Computed values

crystal	space group	system	theory	remark	⁹¹Zr anisotropic hyperfine coupling constant b (A∥ = a + 2b) [MHz]
monoclinic zirconia	-	C-for-O substitution, charge +2, spin 1, on the O site with 3 Zr at a mean 2.09 Å, about C1 symmetry, nucleus: Zr with 6 O at 2.09 to 2.26 Å and 1 C at 2.37 Å, 2.37 Å from the atom with the most spin	r²SCAN on HSE06 geometries	this charge is never the stable one; the ground state is unsure; the isotropic part lacks core polarization; in a test radical the isotropic part was over 25% off the all-electron value	-6.18
ordered Hf0.5Zr0.5O2	Pc, No. 7	vacancy-Al pair (V_O–Al_Zr), polar orthorhombic phase, Hf and Zr in alternate (001) planes, charge +2, spin 1/2, on the O site with 2 Hf and 2 Zr at a mean 2.19 Å, about C1 symmetry, nucleus: Zr with 7 O at 2.04 to 2.51 Å, 2.51 Å from the atom with the most spin	r²SCAN on HSE06 geometries	the isotropic part lacks core polarization; in a test radical the isotropic part was over 25% off the all-electron value	-0.33